{"formula": "Ta3Nb7", "sg": "C2/m", "case": "(110) surface", "xc": "DFT (r2SCAN)", "surface energy per unit area [J/m²]": 2.54}
{"formula": "MgGaF5", "sg": "P-1", "case": "(001) surface", "xc": "DFT (r2SCAN)", "remark": "may be polar", "surface energy per unit area [J/m²]": 1.03}